First-principles data

| crystal | symmetry | case | functional | remark | result |
|---|---|---|---|---|---|
| zinc-blende ZnS | F-43m | interstitial Pd, in the lowest form on its migration path | r²SCAN | not checked against measurements | relaxation volume (charge 0) 10.7 Å³ |
| silicon (Si) | - | defect pair of substitutional Au and a vanadium interstitial defect, in its lowest form at each charge | HSE06 | - | relaxation volume (charge -1, Fermi level at the valence band top) 9.4 Å³; relaxation volume (charge -1, Fermi level at the conduction band bottom) 12.2 Å³; slope of the formation energy with tensile biaxial strain in the (001) plane (charge -1, Fermi level at the valence band top) -72 meV/%; slope of the formation energy with tensile strain under uniaxial stress along [110] (charge -1, Fermi level at the valence band top, minimum over orientations) -58 meV/%; slope of the formation energy with tensile strain under uniaxial stress along [110] (charge -1, Fermi level at the valence band top, maximum over orientations) -9 meV/% |
| gallium phosphide (GaP) | - | defect pair of Cd replacing Ga and a vacant Ga site, in its lowest form at each charge | DD-r²SCAN | not checked against measurements | relaxation volume (charge -2, Fermi level at the valence band top) -10.6 Å³; relaxation volume (charge -2, Fermi level at the conduction band bottom) -4.9 Å³; slope of the formation energy with tensile biaxial strain in the (001) plane (charge -2, Fermi level at the valence band top, minimum over orientations) 4 meV/%; slope of the formation energy with tensile biaxial strain in the (001) plane (charge -2, Fermi level at the valence band top, maximum over orientations) 199 meV/%; slope of the formation energy with tensile strain under uniaxial stress along [110] (charge -2, Fermi level at the valence band top, minimum over orientations) -26 meV/%; slope of the formation energy with tensile strain under uniaxial stress along [110] (charge -2, Fermi level at the valence band top, maximum over orientations) 221 meV/% |
| m-hafnium oxide | - | defect pair of Lu replacing Hf and Y replacing Hf, in its lowest form at each charge | r²SCAN | the pair may not be bound; not checked against measurements | relaxation volume (charge -2, Fermi level at the valence band top) 14.2 Å³; relaxation volume (charge -2, Fermi level at the conduction band bottom) 12.4 Å³; slope of the formation energy with tensile biaxial strain in the (001) plane (charge -2, Fermi level at the valence band top) -270 meV/%; slope of the formation energy with tensile strain under uniaxial stress along [100] (charge -2, Fermi level at the valence band top) -150 meV/% |